First-principles data

formula, case, theory, remark, "common logarithm of the rate constant of the back reaction in s⁻¹ per site, at 300 °C and unit coverages"
the reaction Ru(hfac)(CO)2* → Ru(CO)2* + hfac* on Ru(0001), hfac: hexafluoroacetylacetonate, harmonic transition-state theory on rev-vdW-DF2, "this method missed its lab check on barriers; a ligand is bound by another atom than usual; the saddle has no imaginary mode on a rigid slab; the barrier may be too low, as DFT didn't follow the whole path", 7.7
the reaction SiI2N(CH3)2* → N(CH3)2* + SiI2* on Si/Ti-terminated C54-TiSi2(131) (axes a < b < c), -, harmonic transition-state theory on rev-vdW-DF2, this method missed its lab check on barriers; further bonds break past the saddle, 8.0